Calculated properties

With HSE06+D3(BJ), we obtain for InGeS$_3$ (C2/m) (remark: doubtful: it includes the strain energy of another functional's geometry) a formation energy per atom of -0.56 eV/atom.
With r²SCAN+D3(BJ), we obtain for a two-dimensional (2D) nanosheet of Hf$_2$Sn$_3$Se$_{10}$ (C2/m) (1-layer) a formation energy per atom of -0.76 eV/atom.
With SCAN+rVV10, we obtain for Ta$_3$Nb$_3$In$_2$ (I4mm) (remark: doubtful: it includes the strain energy of another functional's geometry) a formation energy per atom of -0.07 eV/atom.
Calculations on Au$_3$AgSn$_2$ (Cmcm) with r²SCAN+SOC (remark: doubtful: it includes the strain energy of another functional's geometry) yield a formation energy per atom of -0.06 eV/atom.